First-principles data

r2SCAN predicts that tetragonal Hf2MnCd2 (I4/mmm) has a shear modulus of 37 GPa and a Young's modulus of 97 GPa.
r2SCAN+rVV10 gives monoclinic Al2TeSe2 (Cc) a shear modulus of 21 GPa and a Young's modulus of 53 GPa.
r2SCAN gives monoclinic WPt10Au4 (C2/m) a shear modulus of 55 GPa and a Young's modulus of 154 GPa.
r2SCAN gives triclinic Dy15AsO24 (P1) a shear modulus of 61 GPa and a Young's modulus of 159 GPa.
r2SCAN+rVV10 gives monoclinic BiScO4 (P2/c) a shear modulus of 68 GPa and a Young's modulus of 179 GPa.
r2SCAN+U gives monoclinic VP2O6 (C2/c) a shear modulus of 41 GPa and a Young's modulus of 102 GPa.
r2SCAN+U gives tetragonal YBi2O4Cl (P4/mmm) a shear modulus of 41 GPa and a Young's modulus of 104 GPa.
r2SCAN+U predicts that orthorhombic MnF2 (manganous fluoride) (Pbca) has a shear modulus of 39 GPa and a Young's modulus of 104 GPa. In the lab, MnF2 (rutile, P42/mnm) shows a shear modulus of 30.8 GPa (298 K, Hill average from single-crystal elastic constants, ultrasonic pulse).
r2SCAN+U gives tetragonal CuMnCrO4 (P4122) a shear modulus of 68 GPa and a Young's modulus of 182 GPa.
r2SCAN+rVV10 predicts that BiSb3S6 (P21/m) has a shear modulus of 17 GPa and a Young's modulus of 44 GPa.
r2SCAN gives Ti3GeSi2 (Pnma) a shear modulus of 97 GPa and a Young's modulus of 238 GPa.
r2SCAN gives cubic TaPtGa (F-43m) a shear modulus of 79 GPa and a Young's modulus of 208 GPa.